DFT (PBEsol) run on Si vacancy on the Si/Ta-terminated (11-20) surface of C40 TaSi2, ideal surface with the energetically preferred termination (remark: not checked against measurements; its lowest form is Si vacancy plus Si on Ta's site plus Ta on Si's site; this ideal face wouldn't be stable in equilibrium) finished: effective formation energy (against the bulk, stoichiometric crystal at 300 °C) = 1.40 eV
r2SCAN meta-GGA run on interstitial H in amorphous In-Ga oxide (In:Ga = 1:2), charge -1, as a hydroxyl whose O is bonded to Ga at 1.93 Å, In at 2.28 Å, with the next O 1.67 Å from H (remark: a learned potential made the glass; this method's wavenumbers just missed their lab check) finished: harmonic O-H stretch wavenumber = 2991 cm-1, O-H bond length = 1.003 Å, Bader charge of H = 0.62 e
HSE06 ΔSCF on r2SCAN geometries run on bixbyite In2O3 [Ia-3], Te on O's site, charge +2, atom: In with 4 O at 2.05 to 2.17 Å and 1 Te at 2.60 Å, 2.6 Å from the defect (remark: such values missed their lab check, which had only other elements) finished: core-level In 3d binding-energy shift (relative to the same site in the perfect crystal) = 1.04 eV, core-level In 3d binding-energy shift (relative to the mean over In's sites in the perfect crystal) = 1.06 eV
rev-vdW-DF2 on r2SCAN+rVV10 geometries run on one K atom on free-standing graphene with a divacancy whose 4 rim atoms are replaced by N and O in turn (remark: not checked against measurements; the top is a crossing of two electronic states) finished: barrier to pass through the sheet from where it lands = 3.89 eV
PBE0-D3(BJ)//ωB97X-D3(BJ) run on gas-phase dissociative ionization e⁻ + Cu(acac)(CNMe) → Cu(acac)⁺ + CNMe + 2 e⁻, CNMe: methyl isocyanide, acac: acetylacetonato (remark: not checked against measurements; the double hybrid and the other functionals disagree) finished: thermochemical threshold energy at 0 K = 9.34 eV
HISS run on near-interface oxygen vacancy in a-HfO2/a-In2O3, 6.5 angstroms inside the In2O3 (amorphous) from interface 1 (remark: one site in one model; shallow levels aren't counted; a lower structure may be missing) finished: stable charge across the gap of amorphous In2O3 = 2 e
HSE06 (relaxed in HSE06) run on O-site F dopant in a-InGaZnO4, O site originally coordinated by Ga (1.89 Å), Zn (2.02 Å) and In (2.18 Å), EF at the CBM, referenced to ½F2 and ½O2 (remark: a learned potential made the glass; not checked against measurements; one site in one model) finished: formation energy (charge +1) = -0.93 eV, formation energy (charge -1) = 1.58 eV
DD-RSH-CAM run on 2H-WS2 [#194], W-site Ru finished: emission width at 300 K (electron capture at charge +1) = 0.24 eV
ωB97X-D3(BJ) run on gaseous Ta(NEt)F3, name: (ethylimido)trifluorotantalum finished: zero-point energy = 2.122 eV
HSE06 on r2SCAN+rVV10 geometries run on polar orthorhombic (Pca21) HfO2 with Gd on 6.25% of the cation sites and Nb on 6.25% of the cation sites, unstressed, one Hf28Gd2Nb2O64 SQS, +P to −P along the lowest unconstrained path located, 32 f.u. switched (remark: 4f levels left out) finished: calculated band gap (at the transition state) = 4.85 eV
CCSD(T)//ωB97X-D3(BJ) run on the gas-phase silylation BCl3 + Si2H6 → BCl2SiH3 + SiH3Cl (remark: not checked against measurements) finished: activation enthalpy at 298 K (from separated reactants, singlet path) = 164.8 kJ/mol
PBEsol on r2SCAN+rVV10 geometries run on Y substituting for Hf paired with an O vacancy at the 180° domain wall on (110) in polar orthorhombic (Pca2₁) HfO2, with the tetragonal pattern reversed and the polar layers in register, charge +1, defect at (0, 0, 0) and (0.25, -0.25, 0.25) of the non-polar parent's cell, 3-fold O site, one defect per 73 Å² of wall, wall moving with oxygen crossing the cation plane (remark: not checked against measurements; depends on the cell's width) finished: barrier for the same area of wall without the defect = 0.276 eV
r2SCAN+rVV10 run on ethanethiol inhibitor adsorbed on uncovered Pt(111), undissociated, 0.94 molecules/nm² finished: net Bader charge on the adsorbate = 0.33 e, work function change on adsorption = -1.19 eV
optB88-vdW//r2SCAN+rVV10 run on W(110) (clean surface), tricarbonyl(trimethylenemethane)ruthenium adsorbed on a full inhibitor layer of pyridine (bound by pyridine → C5H4N* + ½ H2; 4.7 per nm²), less one molecule per cell,, lateral cell area: 1.48 nm² (remark: not checked against measurements) finished: molecular adsorption energy (negative if bound) = -0.76 eV
rev-vdW-DF2 run on antiparallel-stacked HfS2 bilayer in the AbC AcB configuration, ε_biaxial = -4%, registry given bottom first, anions in caps (remark: not checked against measurements) finished: electrostatic potential step (vacuum above minus below) = 84.4 mV, interlayer shear mode of rigid layers = 13.3 cm-1, interlayer breathing mode of rigid layers = 32.1 cm-1, mean electrostatic potential at the upper layer's atoms minus the lower's = 71.9 mV
ωB97M-V//ωB97X-D3(BJ) run on gas-phase dissociative ionization e⁻ + Hmmp → (CH3)2COH⁺ + CH2OMe + 2 e⁻, parent molecule: 1-methoxy-2-methyl-2-propanol finished: thermochemical threshold energy at 0 K = 9.56 eV
r2SCAN on r2SCAN+rVV10 geometries run on dried a-SiO2 with strained, exposed Si atoms and 1.4 free OH groups per nm², C atom (in C2H5; bonded to 3 H and C) of reacted GaEt3 (split into C4H10Ga (on O) and C2H5 (on Si)), coverage 0.69 × 10¹⁴ cm⁻² (remark: one small patch, and a learned potential made the glass; the surface is metastable, as it has a lower form; other products may be lower) finished: Bader charge of C (ground state) = 0.07 e, Bader charge of C (with the core hole, counting its charge) = -1.08 e, adsorbate's gain of Bader electrons with the core hole (which overstates the charge transfer) = 0.12
ωB97M-V/C-PCM//B3LYP-D4 with no outer waters and a literature proton hydration energy run on aqueous half-reaction [Cu(OH)(H2O)5]²⁺ + e⁻ ⇌ [Cu(OH)(H2O)5]⁺ (remark: the same calculation in ωB97M-V/SMD missed its lab check; a ligand is largely a radical, so the oxidation state is only formal) finished: standard reduction potential vs SHE = 2.80 V
HSE06 hybrid DFT run on MgO [Fm-3m], interstitial Pt (remark: a lower state may be missing; a charge may not be stable; this method missed its lab check on levels) finished: emission width at 300 K (electron capture at charge +1) = 0.79 eV
transition-state theory on rev-vdW-DF2//r2SCAN+rVV10 run on AlN(0001) with a mixed 3:1 NH2:NH3 termination, one group on every top Al atom, reaction N-H* + Ru(EtCp)(NC4H4) → N-Ru(EtCp)* + pyrrole (Ru(EtCp)(NC4H4) = (ethylcyclopentadienyl)(pyrrolyl)ruthenium), 10 Pa gas pressure, 1.00 nm² cell (remark: this method missed its lab check on sticking probabilities; a higher saddle may lie on the way; other bonds change too; the polar slab has an unscreened field) finished: Arrhenius activation energy of the reaction from the adsorbed state (250 °C) = 2.15 eV, log10 of the rate constant of the reaction from the adsorbed state in s⁻¹ (250 °C) = -7.1, log10 of the reverse rate constant in s⁻¹ (250 °C) = 6.0, log10 of the reaction probability per collision (250 °C) = -19.0
LAK on r2SCAN geometries run on InGaZnO4 in the R3m structure with 11.1% Mg occupancy of the Zn positions (dopant density 1.4×10²¹ cm⁻³), gallium and zinc occupying different crystal layers, neutral dopant superlattice, r2SCAN cell parameters of the undoped host, SOC excluded (remark: not checked against measurements) finished: band velocity relative to the undoped band's (corrected for the array's band folding, conduction band, at the level that one electron per dopant would reach) = 0.99, spectral weight kept by the unfolded band (conduction band, at the level that one electron per dopant would reach) = 100 %, share of the band on Mg (conduction band, at the level that one electron per dopant would reach) = 0.2 %, share of the band on the replaced atom before doping (conduction band, at the level that one electron per dopant would reach) = 0.9 %
rev-vdW-DF2 run on decomposition of surface-bound BBr3 to surface-bound BBr2 and bromine adatom on Mo(111) (remark: this method missed its lab check; a reactant or product has no intact minimum) finished: activation barrier from the adsorbed reactant = 0.01 eV, energy of the transition state relative to the gas-phase reactant = -3.03 eV
HSE06 on r2SCAN geometries run on added zinc atom in amorphous SiOₓ at x = 1.75, total cell charge 0, mean over cells of the lowest-energy site (remark: not checked against measurements; the glass is a bond-switching model) finished: solution energy (against a free Zn atom) = 0.07 eV
ωB97M-V//ωB97X-D3(BJ) run on the gas-phase dissociative electron attachment e⁻ + Ru(O)H2 → Ru(O)H⁻ + H (remark: not checked against measurements; a ground state's spin is unsure) finished: thermochemical threshold energy at 0 K = 1.37 eV
ωB97M-V/SMD//B3LYP-D4 run on Si–N bond-breaking reaction between HF2⁻ and a cluster mimicking silicon nitride (Si(OH)F2-NHSiH3) under aqueous conditions, 3 added explicit waters, c(etchant) = 1 mol/L, along the associative path (remark: this method missed its lab check; no saddle was found, so a constrained structure stands in for it; in ωB97M-V/SMD it lies below a neighboring minimum, so is no barrier from that side) finished: Gibbs energy of the third transition state relative to the separated reactants (Si-N breaks, 25 °C) = -10.6 kJ/mol
G₀W₀@r2SCAN + r2SCAN relaxation energies run on ordered In0.125Al0.875N [#8], N-site C, alloy with ordered site occupancy, 2a crystallographic site with 4 adjacent aluminum atoms, 1.92 Å away on average (remark: the host's gap may be too narrow; not converged with the cell's size; not checked against measurements) finished: transition level above valence band (0/-1) = 1.81 eV
r2SCAN+rVV10 run on Mg-doped rutile TiO2 with 1 Mg replacing Ti and 1 O vacancy per 8 formula units, coherent epitaxial (101) film on IrO2, most stable of the arrangements tested, P1 structure (remark: not checked against measurements; for one orientation of the dopants) finished: share of O in the valence band edge = 0.98, share of Ti in the conduction band edge = 0.94, share of O in the conduction band edge = 0.06
HSE06 on r2SCAN+rVV10 geometries run on free-standing (110) slab of tetragonal (P42/nmc) Hf0.5Zr0.5O2 with 6 cation layers, indexed on a 3.6 × 3.6 × 5.2 Å cell, Hf and Zr in alternate planes, 2×1 cell, bare, held to its symmetry (remark: not checked against measurements; keeps its phase only while its symmetry is held; the k-mesh can miss a band edge) finished: ionisation energy (mean of both faces) = 8.16 eV, electron affinity (mean of both faces) = 3.26 eV, calculated band gap (counting any surface states) = 4.90 eV
rev-vdW-DF2 run on the reaction Al(CH3)2(Cp)* → Al(CH3)(Cp)* + CH3* on Al-terminated Al3Ti(110) (remark: this method missed its lab check; no saddle was found on the path; a reactant or product has no intact minimum) finished: energy of the proposed path's top relative to the gas-phase reactant = -1.21 eV
r2SCAN+rVV10 run on hydrogen-passivated silicon (001) 2×1 surface at +3.0% strain parallel to the surface, reaction SiCl2(g) + H* → SiHCl2* (insertion in a surface bond) at a surface Si atom, 2.51 nm² slab cell (remark: not checked against measurements) finished: adsorption energy before reaction (negative if bound) = -0.70 eV, reaction energy (from the separated reactants to the product) = -2.05 eV
scalar-relativistic CCSD(T) run on isolated neutral Na–As diatomic system, lowest electronic state found, unrestricted calculation (remark: unlike r2SCAN's) finished: net number of unpaired spins (1.6 Å apart) = 0.00
r2SCAN+rVV10//rev-vdW-DF2 run on Ni(tmeda)Cl2 adsorbed on Ni/Si-terminated NiSi(111) precovered with 2.6 H per nm², 1.54 nm² cell, tmeda: tetramethylethylenediamine (remark: the same calculation in rev-vdW-DF2 missed its lab check on clean surfaces; an adsorbed state may be short-lived; may be bound too weakly, as this method favours another spin) finished: adsorption energy (negative if bound) = -1.73 eV